Computed values

Task: estimate the HSE06 result for orthorhombic CrYS3(010) (Pnma, orthorhombic) (terminated by half a layer of Cr over S, from the bulk band edges).
Answer: electron affinity (EA) 4.34 eV

Task: estimate the DD-RSH-CAM result for a nitrogen dopant on a sulfur site in stannite-type copper zinc silicon sulfide.
Answer: transition level ε(0/-) measured from the VBM 1.34 eV and transition level ε(0/-) measured down from the CBM 1.84 eV

Task: estimate the r2SCAN+rVV10 with HSE06 band edges result for a lithium dopant on a magnesium site in tetragonal ordered MgTe0.5Se0.5 (I-42d, tetragonal).
Answer: ZPL position for electron capture by a center of charge 0 2.22 eV, structural relaxation energy after a defect of charge 0 captures an electron 0.60 eV, mean phonon energy ħω for electron capture at q = 0 25 meV, lower bound on the Huang–Rhys factor S for electron capture in charge state 0 23.9, classical energy barrier to non-radiative electron capture by the defect in charge state 0 1.10 eV and emission maximum assuming radiative electron capture by a center of charge 0 1.62 eV

Q: What does r²SCAN give for the random-alloy phase of Ta0.5Nb0.5B2 (P6/mmm, hexagonal)?
A: The volume is 9.2 Å³ per atom.

Q: What does r2SCAN+rVV10 give for orthorhombic RhBa3 (Cmcm, orthorhombic)?
A: The magnetic moment is 0.04 μB per atom.

Task: estimate the r²SCAN result for the (001) surface of ScAgAu3 (Cm) (ending in half a plane of Au over Ag and, on the other side, ending in half a plane of Au over Au and Sc).
Answer: surface energy γ̄ (mean of top and bottom surfaces) 1.29 J/m² and average tensile surface stress (τ11 + τ22)/2 1.1 N/m

Task: estimate the r2SCAN+rVV10 with HSE06 band edges result for an aluminum dopant on a magnesium site in rhombohedral Ga2MgSe2S2 (R-3m, rhombohedral).
Answer: transition level ε(+/0) measured from the VBM 2.35 eV and transition level ε(+/0) measured down from the CBM 0.03 eV

Q: What does HSE06 give for CoMnO4 (Pmc21)?
A: The computed single-layer band gap is 2.78 eV.

Q: What does r²SCAN give for the (010) surface of Y4MgZn3 (Pmmm) (ending in Y2MgZn over Y2Zn2)?
A: The E_vac − EF is 3.66 eV.

Q: What does r²SCAN give for rhombohedral Nb4Ag2O11(01-12) (R-3c, rhombohedral) (terminated by 0.5 O (out of AgO) over half a layer of NbO, AgO0.5 (out of AgO) and O, from the bulk band edges)?
A: The E_vac − E_VBM is 7.87 eV.

Task: estimate the r²SCAN result for an arsenic dopant on a silicon site adjacent to a sulfur dopant on a carbon site in 4H-silicon carbide.
Answer: lowest energy found at a separation of 3.61 Å relative to the nearest-neighbor pair (charge state +3) -0.73 eV and lowest energy found at a separation of 3.62 Å relative to the nearest-neighbor pair (charge state +3) -0.73 eV

In experiments on Ge (Fd-3m), the defect level below the conduction band is 9.6 meV (for Sb, donor ground state). In experiments on Ge (diamond, Fd-3m), the defect level below the conduction band is 0.0096 eV (for Sb, donor).
Task: estimate the r2SCAN with HSE06 band edges result for a substitutional antimony atom in germanium (remark: further charges may be stable).
Answer: transition level ε(+/0) measured from the VBM 0.76 eV and transition level ε(+/0) measured down from the CBM 0.00 eV

Q: What does HSE06 give for N on O's site next to N on O's site in InGaZnO4 (P2/m) (an ordered alloy) (remark: N_O–N_O(+4) can rearrange into a lower defect; N_O–N_O(+4) may not be converged; N_O(+4) may not be converged)?
A: The Eb for N_O^0 + N_O^4+ ⇌ (N_O–N_O)^4+ (isolated defects minus complex) is 3.24 eV.

Task: estimate the r2SCAN+U+rVV10 result for the (11-1) surface of NiSb2F12 (P-1) (ending in 2 F over 4 F).
Answer: γ_surf 0.36 J/m²

Q: What does r²SCAN give for orthorhombic VSr3O6(010) (Cmc2_1, orthorhombic) (terminated by 2 O over O, V and 3 Sr, from the bulk band edges)?
A: The E_vac − E_VBM is 6.45 eV.

Task: estimate the r²SCAN result for the (201) surface of CaGe2O5 (Pbam) (ending in O over O and CaGe2O2, from the bulk band edges).
Answer: E_vac − E_VBM 7.04 eV

Q: What does r2SCAN+rVV10 with HSE06 band edges give for Ca vacancy in CaGa2Se4 (I422)?
A: The unpaired electron number in the q = 0 state is 0.00, the unpaired electron number in the q = -1 state is 1 and the unpaired electron number in the q = -2 state is 0.00.

Q: What does r2SCAN+U give for rhombohedral nickel stannate(11-20) (R3c, rhombohedral) (terminated by O over 2 O)?
A: The ESS − EV (filled surface states) is 0.79 eV, the empty surface state depth below EC is 0.10 eV and the isotropic surface stress f (tensile positive) is 1.4 N/m.

Q: What does r2SCAN+rVV10 give for the (100) surface of KB5O7(OH)2·H2O (P21/c) (ending in H over O2H)?
A: The γ_surf is 0.31 J/m².

Task: estimate the HSE06 result for a magnesium dopant on a scandium site adjacent to a magnesium dopant on a scandium site in cubic scandia (Ia-3, cubic) (remark: the host may rearrange around Mg_Sc–Mg_Sc(+2); shallow levels aren't counted).
Answer: highest stable charge state q_max 2 e

Q: What does r²SCAN give for orthorhombic ordered Mg0.25Zn0.75O(010) (Pmn2_1, orthorhombic) (terminated by Zn2O2 over MgZnO2)?
A: The ESS − EV (filled surface states) is 0.30 eV and the isotropic surface stress f (tensile positive) is -1.5 N/m.

Q: What does r2SCAN with HSE06 band edges give for B on Si's site in Ir3Si5 (P21/c) (site 4e at 0.26 0.51 0.71, in the growth that favours it most)?
A: The midgap formation energy is 0.78 eV.

Task: estimate the r2SCAN with HSE06 band edges result for a nickel dopant on a germanium site in monoclinic Be2Ge2As3P (C2, monoclinic).
Answer: PL FWHM (300 K, hole capture, initial charge -2) 0.19 eV

Task: estimate the r2SCAN with HSE06 band edges result for a zinc vacancy in cubic ordered ZnSe0.875S0.125 (F-43m, cubic) (site 16e at 0.62 0.62 0.62).
Answer: transition level ε(-/2-) measured from the VBM 1.00 eV and transition level ε(-/2-) measured down from the CBM 1.47 eV

Task: estimate the r²SCAN result for a neutral scandium vacancy in rhombohedral GaSc2N (R-3m, rhombohedral) (Sc-rich).
Answer: defect formation energy 3.66 eV

Q: What does r2SCAN+rVV10 give for monoclinic Cd2Ba5Sb4O2(001) (C2/m, monoclinic) (terminated by Ba over O, from the bulk band edges)?
A: The E_vac − E_VBM is 2.06 eV.

Q: What does HSE06 give for interstitial germanium in phenacite-type germanium(IV) nitride (remark: further charges may be stable)?
A: The transition level ε(2+/+) measured from the VBM is 2.26 eV, the transition level ε(2+/+) measured down from the CBM is 1.44 eV, the transition level ε(+/0) measured from the VBM is 3.65 eV and the transition level ε(+/0) measured down from the CBM is 0.05 eV.

Task: estimate the r2SCAN+rVV10 result for monoclinic GaBiY2S6(100) (P2_1/m, monoclinic) (terminated by Bi over half a layer of S and S).
Answer: outward shift δz of outer Bi atoms with respect to mid-slab -0.28 Å

Task: estimate the r2SCAN with HSE06 band edges result for S on Se's site in MgZnSeS (R3m) (in the growth that favours it most).
Answer: formation energy in the 0 charge state with the Fermi level at the valence band maximum 0.12 eV

Task: estimate the r2SCAN with HSE06 band edges result for an aluminum dopant on a silicon site in benitoite-type BaSi4O9 (site 2c at 1/3 2/3 0, in the growth that favours it most) (remark: further charges may be stable).
Answer: formation energy in the 0 charge state with the Fermi level at the valence band maximum 1.38 eV and formation energy in the -1 charge state with the Fermi level at the valence band maximum 2.86 eV

Q: What does HSE06 give for the (10-1) surface of Ca2MnAl2Si3O12(OH) (P21/m) (ending in half a plane of Al over O, from the bulk band edges)?
A: The E_vac − E_VBM is 7.08 eV.

Task: estimate the r2SCAN with HSE06 band edges result for a carbon dopant on an oxygen site in quartz-type boron arsenate (site 6c at 0.13 0.72 0.29) (remark: further charges may be stable).
Answer: unpaired electron number in the q = +4 state 0.00, unpaired electron number in the q = +2 state 0.00, unpaired electron number in the q = 0 state 0.00, unpaired electron number in the q = -1 state 1 and unpaired electron number in the q = -2 state 0.00